Within PBEsol+D3(BJ), Al3Ga5C6 (Pm) (remark: doubtful: it includes the strain energy of another functional's geometry) is found to have an enthalpy of mixing ΔH_mix from the R-3m end members Al4C3 and Ga4C3 of 8.776 meV per atom.
Within HSE, AlGa7C6 (Pm) (remark: doubtful: it includes the strain energy of another functional's geometry) is found to have an enthalpy of mixing ΔH_mix from the R-3m end members Al4C3 and Ga4C3 of 6.079 meV per atom.
Within PBEsol+D3(BJ), Al3GaC3 (Pm) (remark: doubtful: it includes the strain energy of another functional's geometry) is found to have an enthalpy of mixing ΔH_mix from the R-3m end members Al4C3 and Ga4C3 of 4.525 meV per atom.